DFT results

vanadium aluminum carbide (R3m), (11-20)-oriented surface, slab thickness = 8.6 Å by LDA => work function 4.09 eV
Fe2Pt2PdNi2 (C2/m), (001) surface, 11.7 Å film by r²SCAN => work function 4.30 eV
In₇PAs₄Sb₂ (R3m), neutral antisite indium on the arsenic sublattice (In_As) (site 4 of 4), supercell size: 42 atoms, reference: pure elements by r2SCAN+SOC (remark: doubtful: it includes the strain energy of another functional's geometry) => E_form 2.31 eV
CsK₂InF₄ (Cm) by r²SCAN => bulk modulus K 19 GPa
Zr₆Cu₂PN (C2/m) by GGA-PBEsol => bulk modulus K 136 GPa
VSe2 (P63/mmc), sheet, 1 layer by r²SCAN (remark: doubtful: it includes the strain energy of another functional's geometry) => heat of formation -0.82 eV atom⁻¹
CrRu₅Si₄ (P4/mmm) by GGA-PBEsol (remark: not the ground state) => average DOS within approximately ±0.4 eV of the Fermi level 0.424 states/eV per atom, spin polarization P close to the Fermi level 21.94 %, highest spin moment of any atom 1.769 μ_B
Ca₂AgCu₃Sn₄ (C222), substitutional yttrium on the calcium site (Y_Ca), 1 out of 6 by SevenNet-0 (machine-learned potential) => energy of substitution -0.25 eV
Zr3Co2Cu3 (P31m), neutral Zr vacancy, 24-atom cell by GGA-PBEsol => average DOS within approximately ±0.4 eV of the Fermi level 0.780 states/eV per atom
Nb₅WMn₄ (P4/mmm), (110)-oriented surface, slab thickness = 4.3 Å by PBEsol+DMFT => calculated E_gap 0.00 eV
Bi₂Sb₂Te₃ (R-3m), (11-20)-oriented surface, slab thickness = 6.6 Å by r²SCAN => work function 4.55 eV
BaPd3Ga4 (P4/mmm), neutral Ba vacancy, 32-atom cell by SOGGA => average DOS within approximately ±0.4 eV of the Fermi level 0.478 states/eV per atom
plumboselite (Pb₃SeO₅) (Cmc2₁), atomically thin sheet, 2 monolayers by HSE => E_vac − E_VBM 5.91 eV
RbVP₂S₇ (C2), neutral vanadium self-interstitial, cell size N_atoms = 33 by r2SCAN+D3(BJ)-ATM => net magnetic moment of the simulation cell (spin only) 5 μ_B, highest spin moment of any atom 1.772 μ_B
Zr₃AlCN (P-3m1), substitutional tantalum on the zirconium site (Ta_Zr) (next to 3 C), 1 out of 18 by r²SCAN => average DOS within approximately ±0.4 eV of the Fermi level 0.359 states/eV per atom
TiAs2-type hafnium diantimonide, (010)-oriented surface, slab thickness = 18.7 Å by SG4 => work function 4.67 eV
Ti₇Rh (Immm) by LDA => average DOS within approximately ±0.2 eV of the Fermi level 1.422 states/eV per atom
LuSBr (Pmmn), substitutional phosphorus on the sulfur site (P_S), 1 out of 8 by r2SCAN+D3(BJ) (remark: doubtful) => highest spin moment of any atom 0.539 μ_B
ZrAg₅ (C2/m) by MACE-MPA-0 (machine-learned potential) => bulk modulus K 91 GPa
La₂AlSi (Pmc2₁), (010)-oriented surface, slab thickness = 12.1 Å by r²SCAN => average DOS within approximately ±0.2 eV of the Fermi level 1.014 states/eV per atom
SnGe₅Si₈ (R3m), neutral antisite tin on the germanium sublattice (Sn_Ge) (site 1 of 5), cell size N_atoms = 42 by r²SCAN => average DOS within approximately ±0.4 eV of the Fermi level 0.077 states/eV per atom
FeAlGe (P42/mmc), Co substituting for Fe, 1 in 8 by r²SCAN => energy of substitution -0.57 eV
Mg₃Sc₄Rh (P4/mmm), neutral scandium monovacancy (V_Sc) (12-fold site), cell size N_atoms = 32 by GGA-PBEsol => average DOS within approximately ±0.4 eV of the Fermi level 0.968 states/eV per atom, spin polarization P close to the Fermi level 1.24 %, highest spin moment of any atom 0.114 μ_B
WSi (P4/nmm), Bi substituting for Si, 1 in 16 by OFR2 (remark: doubtful: it includes the strain energy of another functional's geometry) => energy of substitution 3.96 eV
MnFeNi₂ (R3m), (11-20)-oriented surface, slab thickness = 7.3 Å by r²SCAN => average DOS within approximately ±0.2 eV of the Fermi level 0.678 states/eV per atom, spin polarization P close to the Fermi level -43.70 %, highest spin moment of any atom 4.148 μ_B
NbVSb₄ (Cm), (010)-oriented surface, slab thickness = 3.6 Å by HSE => net magnetic moment μ 0.25 μB/atom
Zr₂FePtSb₂ (I-42d), substitutional manganese on the iron site (Mn_Fe), 1 out of 4 by optPBE-vdW => energy of substitution 0.79 eV
K₂HgGeSe₄ (I-42m), (100)-oriented surface, slab thickness = 7.9 Å by HSE => E_vac − E_VBM 6.13 eV
Ti₃Cu₂Ga (P4/mmm) by GGA-PBEsol => bulk modulus K 138 GPa
Pt₂Ni₁₂Si₇ (P-6), neutral platinum monovacancy (V_Pt) (site 2 of 2), supercell size: 42 atoms, reference: pure elements by HSE (remark: doubtful: it includes the strain energy of another functional's geometry) => E_form 1.61 eV
MgRhCuSn (F-43m), (110) surface, 6.7 Å film by r²SCAN => avg. NN distance rNN 2.644 Å, z_max − z_min of the slab's atomic positions 4.751 Å, minimum nearest-neighbour distance 2.541 Å
CaTaNO₂ (I4/mcm), (100)-oriented surface, slab thickness = 8.1 Å by HSEsol (remark: doubtful: it includes the strain energy of another functional's geometry) => γ_surf 1.40 J/m2